* Cr4AgZnS8 (I-4m2), neutral Zn-on-Cr antisite, 28-atom cell: r²SCAN N(E) within ~0.4 eV of EF 0.349 states/eV per atom, electron spin polarization in an energy window around EF 67.55 %, net spin magnetic moment per cell 18.11 μ_B, maximum atom-resolved spin moment 2.965 μ_B
* 1T-PtSe2 (P-3m1): r²SCAN+rVV10 N(E) within ~0.4 eV of EF 0.220 states/eV per atom
* Ti2W3C2N3 (P3m1), F at the C position (next to 6 W), 1 out of 8: r²SCAN N(E) within ~0.4 eV of EF 0.374 states/eV per atom, electron spin polarization in an energy window around EF -6.27 %, net spin magnetic moment per cell 5.516 μ_B, maximum atom-resolved spin moment 0.493 μ_B
* L12 TiRh3, In at the Ti position, 1 out of 8: optPBE-vdW N(E) within ~0.4 eV of EF 0.932 states/eV per atom
* Ta3NbRu6 (Amm2): GGA-PBEsol N(E) within ~0.4 eV of EF 0.708 states/eV per atom, ΔE_mix vs. I4/mmm Ta2Ru3 and I4/mmm Nb2Ru3 -0.158 meV atom⁻¹
* V2GaC MAX phase, Ge at the Ga position, 1 out of 8: GGA-PBEsol N(E) within ~0.4 eV of EF 0.572 states/eV per atom
* Nb3Ir (Pm-3n): AM05 N(E) within ~0.4 eV of EF 0.772 states/eV per atom
* RuCo3Ge3Si (R3), neutral Ge-on-Ru antisite, simulation box of 32 atoms: r²SCAN N(E) within ~0.4 eV of EF 0.432 states/eV per atom, electron spin polarization in an energy window around EF -11.44 %, net spin magnetic moment per cell 1.168 μ_B, maximum atom-resolved spin moment 0.414 μ_B